r²SCAN+rVV10 run on Al₂(CN₂)₃ (C2/m, no. 12) finished: volume = 10.5 Å³ per atom
r2SCAN meta-GGA run on C15 LaFe₂ (Fd3̄m, no. 227) finished: volume = 18.0 Å³ per atom